DFT results

Q: What does HSE06 give for the Ca-H pair (Ca_Al–H_i) in w-aluminium nitride (charge -1, spin 1/2, about Cs symmetry, nucleus: Al with 4 N at 1.85 to 1.94 Å and 1 H at 2.00 Å, 2.0 Å from the atom with the most spin, mean of 2 alike) (remark: this charge is never the stable one; the isotropic part lacks core polarization)?
A: The isotropic ²⁷Al hyperfine coupling a is -10.0 MHz and the axial ²⁷Al hyperfine coupling b (A∥ = a + 2b) is 0.97 MHz.

Task: estimate the PBEsol on HSE06 geometries result for Ru incorporated on the Al sublattice (Ru_Al) in α-aluminum(III) oxide (charge +1, spin 1, about C1 symmetry, nucleus: Al with 6 O at 1.83 to 2.02 Å, 2.85 Å from the atom with the most spin) (remark: the isotropic part lacks core polarization).
Answer: isotropic ²⁷Al hyperfine coupling a 9.58 MHz and axial ²⁷Al hyperfine coupling b (A∥ = a + 2b) 1.03 MHz